DFT results

Within PBEsol on r²SCAN+rVV10 geometries, a freestanding (011)-oriented Hf0.5Zr0.5O2 thin film 6 cation layers thick, cut from the ferroelectric orthorhombic Pca2_1 phase (polar along c, Hf and Zr ordered in alternate layers, positive face with 3 adsorbed H2O minus 1 H⁺, negative face with 3 adsorbed H2O plus 1 H⁺, all per 37 Å²) (remark: not checked against measurements; some molecules are loosely bound and turn easily; sensitive to the arrangement of H) is found to have an E_vac at the face with positive polarisation charge referenced to E_vac at the face with negative polarisation charge of -0.34 eV.
a freestanding (001)-oriented HfO2 thin film 6 cation layers thick, cut from the ferroelectric orthorhombic Pca2_1 phase (26 Å² surface cell with NH occupying 1 of the O sites on each side, polar along [001], faces identified by polarization as cut) was studied in r²SCAN+rVV10 (remark: not checked against measurements; the film left that phase as it relaxed, and what it became depends on the search; sensitive to the arrangement of H), where its E_vac at the face with positive polarisation charge referenced to E_vac at the face with negative polarisation charge equals 0.00 eV.
a free-standing (001) film of 6 cation layers cut from polar orthorhombic (Pca21) ZrO2 (polar axis c, with 1 H2O taken up on each face and 1 × (H⁺ taken off on the positive face and H⁺ added on the negative face) per 27 Å² cell) was studied in r²SCAN+rVV10 (remark: not checked against measurements; sensitive to the arrangement of H), where its E_vac at the face with positive polarisation charge referenced to E_vac at the face with negative polarisation charge equals 0.96 eV.